First-principles data

We ran LDA on r²SCAN+rVV10 geometries on an orthorhombic (Pca2_1) HfO2(001) ferroelectric capacitor with Ru(0001) electrodes at zero bias (8 cation planes thick, hcp Ru strained to fit the film, abrupt single-domain model, polarization counted from cubic fluorite, polarized from bottom to top, with one O moved from the film's outermost layer into the electrode at the bottom interface, one per 79 Å², neutral cell) (remark: the same calculation in r2SCAN+rVV10 missed its lab check; the electrode is strained by up to 6.4%; the moved atom left the layer that it was put in) and found that its energy to move that O into the electrode is 3.33 eV.